First-principles data

We ran HSE12s on γ-MnS (↑↓↑↓ spin order) and found that its net magnetic moment is 0.00 μB/atom.